First-principles data

Task: estimate the BEEF-vdW result for the (1 0 0) face of La3Cu (Pnma) (3.5 Å film).
Answer: average DOS within approximately ±0.2 eV of the Fermi level 2.266 states/eV per atom

Task: estimate the PBEsol result for Mg2B (C2/m) (remark: doubtful: it relaxed to a cell whose proportions differ from the given one's by over 8%).
Answer: average DOS within approximately ±0.2 eV of the Fermi level 0.317 states/eV per atom

Q: What does HSE06 give for the (001) surface of Sr8MgIn2 (Immm) (16.1 Å film)?
A: The average DOS within approximately ±0.2 eV of the Fermi level is 0.469 states/eV per atom.

Task: estimate the LDA result for a sheet of Zr2TiTe6 (C2/m) (1 layer).
Answer: average DOS within approximately ±0.2 eV of the Fermi level 0.360 states/eV per atom

Task: estimate the LDA result for a (0001) film of Mg2CuAl (about 13 Å thick (on the ordered crystal's own axes), with Cd for the outermost Mg) (remark: doubtful: the cell isn't fully relaxed).
Answer: average DOS within approximately ±0.2 eV of the Fermi level 0.344 states/eV per atom

Q: What does MS-PBEl give for Hf2Co2In (P4/mbm)?
A: The average DOS within approximately ±0.2 eV of the Fermi level is 0.803 states/eV per atom.

Task: estimate the r2SCAN result for the (100) surface of MnCoZn2 (I4/mmm) (3.6 Å film).
Answer: average DOS within approximately ±0.2 eV of the Fermi level 0.304 states/eV per atom, electron spin polarization in an energy window around EF 34.65 % and highest spin magnetic moment among all atomic sites 4.088 μ_B

Task: estimate the HSEsol result for the (0 1 0) face of FePt3Ga (C2/c) (21.7 Å film).
Answer: average DOS within approximately ±0.2 eV of the Fermi level 0.344 states/eV per atom, electron spin polarization in an energy window around EF -20.07 % and highest spin magnetic moment among all atomic sites 3.674 μ_B

Task: estimate the r2SCAN result for the (11-20) face of TaMoN (R3m) (7.4 Å film).
Answer: average DOS within approximately ±0.2 eV of the Fermi level 0.558 states/eV per atom

Q: What does r2SCAN give for the (0001) face of V3C2 (R-3c) (4.6 Å film)?
A: The average DOS within approximately ±0.2 eV of the Fermi level is 0.608 states/eV per atom.

Q: What does HSE12s give for the (1 1 0) face of Nb2CN (Cmc21) (12.4 Å film)?
A: The average DOS within approximately ±0.2 eV of the Fermi level is 0.344 states/eV per atom.

Task: estimate the r2SCAN+SOC result for CaYPt2 (Fm-3m).
Answer: average DOS within approximately ±0.2 eV of the Fermi level 0.433 states/eV per atom and mean Fermi velocity ⟨vF⟩ 7.835 10⁵ m/s

Q: What does LDA give for the (101) surface of YSc2Ir3 (P4/mmm) (12.3 Å film) (remark: doubtful)?
A: The average DOS within approximately ±0.2 eV of the Fermi level is 0.499 states/eV per atom.

Q: What does LDA give for the (001) surface of Fe3Ni4 (Immm) (8.7 Å film)?
A: The average DOS within approximately ±0.2 eV of the Fermi level is 1.060 states/eV per atom, the electron spin polarization in an energy window around EF is -69.11 % and the highest spin magnetic moment among all atomic sites is 2.605 μ_B.

Q: What does vdW-DF-C09 give for the (110) surface of CaIrP (I41md) (11.7 Å film)?
A: The average DOS within approximately ±0.2 eV of the Fermi level is 0.353 states/eV per atom.

Task: estimate the HSE03 result for the (0 0 1) face of TiMoSi4 (C2/m) (14.1 Å film).
Answer: average DOS within approximately ±0.2 eV of the Fermi level 0.426 states/eV per atom